First-principles data

| Formula | Space group | Case | Functional | Remark | Result |
|---|---|---|---|---|---|
| orthorhombic intermetallic Y₃Au₂Zn₃ | Cmcm | - | HSE06 hybrid DFT | - | density of states within about 0.4 eV of the Fermi level 0.607 states/eV per atom |
| PbSnSSe | Pm | - | HISS | - | theoretical smallest direct gap 1.663 eV |
| orthorhombic sodium nickel oxide (NaNiO₂) | Pmmn | (100) surface plane, slab thickness = 11.2 Å | HSE06 hybrid DFT | doubtful | theoretical band gap 1.13 eV |
| CaSnO3 | - | (110) film, about 12 Å thick (on the ordered crystal's own axes), with Pb for the outermost Ca | HISS | - | ionization potential 7.11 eV |